First-principles data

trigonal SnGe2Se3 (No. 156) by r2SCAN+rVV10 and r2SCAN -> Fröhlich polaron constant α of conduction electrons 0.324, electron polaron binding energy 6.4 meV, m*_pol (electron) 0.25 m_e, average longitudinal optical (LO) phonon energy 20 meV
trigonal CaZn7O8 (No. 156) by r2SCAN -> Fröhlich polaron constant α of conduction electrons 0.878, electron polaron binding energy 61 meV, m*_pol (electron) 0.27 m_e, αh 2.68, stabilisation energy of the hole polaron 191 meV, polaronic hole mass 4.2 m_e
trigonal Bi2Mg4O9 (No. 165) by r2SCAN -> Fröhlich polaron constant α of conduction electrons 1.14, electron polaron binding energy 80 meV, m*_pol (electron) 0.41 m_e, average longitudinal optical (LO) phonon energy 69 meV
arsenopyrite-type FeAsSe by r2SCAN -> Fröhlich polaron constant α of conduction electrons 0.396, electron polaron binding energy 17 meV, m*_pol (electron) 2.8 m_e, αh 0.439, stabilisation energy of the hole polaron 19 meV, polaronic hole mass 2.9 m_e
zircon-type ScVO4 (I41/amd) by r2SCAN -> Fröhlich polaron constant α of conduction electrons 2.33, electron polaron binding energy 175 meV, m*_pol (electron) 1.8 m_e, αh 4.37, stabilisation energy of the hole polaron 335 meV, polaronic hole mass 12 m_e
monoclinic Sr2LaNbO6 (No. 14) by r2SCAN -> Fröhlich polaron constant α of conduction electrons 3.06, electron polaron binding energy 215 meV, m*_pol (electron) 1.9 m_e, average longitudinal optical (LO) phonon energy 67 meV
Zn2GeSiP4 (I-4) by r2SCAN -> Fröhlich polaron constant α of conduction electrons 0.186, electron polaron binding energy 8.9 meV, m*_pol (electron) 0.55 m_e, αh 0.166, stabilisation energy of the hole polaron 8.0 meV, average longitudinal optical (LO) phonon energy 48 meV
orthorhombic La2AgInS5 (No. 36) by r2SCAN -> Fröhlich polaron constant α of conduction electrons 1.25, electron polaron binding energy 38 meV, m*_pol (electron) 0.53 m_e, αh 1.94, stabilisation energy of the hole polaron 60 meV, polaronic hole mass 1.4 m_e
rhombohedral NaErO2 (No. 166) by r2SCAN -> Fröhlich polaron constant α of conduction electrons 2.04, electron polaron binding energy 140 meV, m*_pol (electron) 0.60 m_e, average longitudinal optical (LO) phonon energy 67 meV
Sm(SO4)(OH) (P21/c) by r2SCAN -> Fröhlich polaron constant α of conduction electrons 5.15, electron polaron binding energy 305 meV, average longitudinal optical (LO) phonon energy 54 meV
orthorhombic CdZn4Te4Se (No. 44) by r2SCAN+rVV10 and r2SCAN -> Fröhlich polaron constant α of conduction electrons 0.273, electron polaron binding energy 6.9 meV, m*_pol (electron) 0.12 m_e, αh 0.543, stabilisation energy of the hole polaron 14 meV, average longitudinal optical (LO) phonon energy 25 meV
monoclinic Zn2VIO7 (No. 7) by r2SCAN -> Fröhlich polaron constant α of conduction electrons 3.84, electron polaron binding energy 223 meV, m*_pol (electron) 5.3 m_e, average longitudinal optical (LO) phonon energy 55 meV
CaY2F8 (Fmm2) by r2SCAN -> Fröhlich polaron constant α of conduction electrons 4.39, electron polaron binding energy 236 meV, m*_pol (electron) 1.9 m_e, αh 22.2, average longitudinal optical (LO) phonon energy 51 meV
monoclinic KAu(SO4)2 (No. 15) by r2SCAN -> Fröhlich polaron constant α of conduction electrons 8.51, αh 7.09, average longitudinal optical (LO) phonon energy 44 meV
monoclinic La2SiO5 (No. 15) by r2SCAN -> Fröhlich polaron constant α of conduction electrons 3.26, electron polaron binding energy 194 meV, m*_pol (electron) 1.7 m_e, αh 6.21, average longitudinal optical (LO) phonon energy 57 meV
Ca4Al2(CO3)(OH)12·5H2O (P1) by r2SCAN+rVV10 and r2SCAN -> Fröhlich polaron constant α of conduction electrons 2.65, electron polaron binding energy 196 meV, m*_pol (electron) 0.95 m_e, αh 23.7, average longitudinal optical (LO) phonon energy 71 meV